Computed values

When Cu<sub>3</sub>ClI<sub>2</sub> [Imm2] is calculated with HSE06 hybrid DFT, the mean electron effective mass is 0.23 m_e.
We ran DFT (PBEsol) on LaAg<sub>2</sub>Pb<sub>2</sub> [I4/mmm] and found that its density of states within about 0.2 eV of the Fermi level is 0.282 states/eV per atom.
When PbHfO<sub>3</sub> [P4mm] is calculated with optB86b-vdW, the mean electron effective mass is 0.31 m_e.
We ran HSE06 hybrid DFT on Cs<sub>2</sub>PbHgCl<sub>6</sub> [Fm-3m] (-3.6% uniaxial strain along [111]) and found that its lattice constant a is 11.00 Å, its density is 4.433 g/cm³, its mean distance to the nearest neighbour is 2.907 Å, its shortest distance from Cl to its first shell of neighbours is 2.667 Å, its longest distance from Cl to its first shell of neighbours is 2.832 Å and its mean transverse strain is 1.356 %.